First-principles data

We ran DFT-LDA on K4CdP2 [R-3m, No. 166] and found that its formation energy is -0.38 eV per atom. When K2TlCl3 [Immm] is calculated with AM05, the formation energy is -1.59 eV per atom. We ran DFT (PBEsol) on MgLaPt2Zn2 [P-3m1, No. 164] and found that its formation energy is -0.75 eV per atom. We ran vdW-DF on LiSc2TaO6 [P21/c] (remark: doubtful: it includes the strain energy of another functional's geometry) and found that its formation energy is -3.29 eV per atom. When Sn5SSe3Te [R3m, No. 160] is calculated with HSE06 hybrid DFT, the formation energy is -0.36 eV per atom. We ran DFT-LDA on HfMoCN [P31m, No. 157] (remark: doubtful: it includes the strain energy of another functional's geometry) and found that its formation energy is -0.83 eV per atom. When Ti4AlGe [I422, No. 97] is calculated with PET-OMAD-S (machine-learned potential), the formation energy is -0.41 eV per atom. We ran DFT (PBEsol) on Mg2Zn3S4Se [R3m, No. 160] and found that its formation energy is -1.02 eV per atom. We ran DFT-LDA on YScCdAg [F-43m, No. 216] and found that its formation energy is -0.33 eV per atom. When Al2S2Te [I41md, No. 109] is calculated with DFT-LDA, the formation energy is -0.92 eV per atom. When Hf2GaO [R3m] is calculated with r²SCAN+D3(BJ)-ATM, the formation energy is -1.44 eV per atom. When Po3Se4S2 [P1, No. 1] is calculated with r²SCAN+D3(BJ), the formation energy is -0.06 eV per atom. When CsLi2Cl2I [P21/m] is calculated with MACE-MPA-0 (machine-learned potential), the formation energy is -1.79 eV per atom. When BaMg2Sb2O8 [R-3, No. 148] is calculated with DFT (PBEsol), the formation energy is -2.02 eV per atom. When Pb3Hg2SeTe4 [R-3m, No. 166] is calculated with TM, the formation energy is -0.25 eV per atom. When Cd3HgTl4Cl4 [I-42m, No. 121] is calculated with r²SCAN+SOC (remark: doubtful: it includes the strain energy of another functional's geometry), the formation energy is -0.62 eV per atom. We ran DFT (PBEsol) on ScLiO2 [P63/mmc, No. 194] and found that its formation energy is -2.92 eV per atom. When ordered RhCd0.5Mg1.5 [Cmmm, No. 65] is calculated with r2SCAN meta-GGA, the formation energy is -0.38 eV per atom. When ordered Hf0.5Zr0.5Re2 [F-43m, No. 216] is calculated with AM05, the formation energy is -0.32 eV per atom. When aluminum nitride (AlN) [P42/mnm, No. 136] is calculated with RPA@r²SCAN, the formation energy is -1.58 eV per atom. Experiment gives AlN (P63mc) a formation enthalpy of -76.1 kcal/mol (298 K, dissociation pressure). We ran DFT-LDA on IrPtAl2 [Cmme, No. 67] and found that its formation energy is -0.89 eV per atom. When TaNbMo2P4 [Amm2, No. 38] is calculated with PET-OMat-S (machine-learned potential), the formation energy is -0.79 eV per atom. When MgHf3C [Pm-3m, No. 221] is calculated with PET-MAD-S 1.6 (machine-learned potential), the formation energy is -0.36 eV per atom. When Rh3Hg2Sb [P-3m1] is calculated with SevenNet-l3i5 (machine-learned potential), the formation energy is -0.06 eV per atom.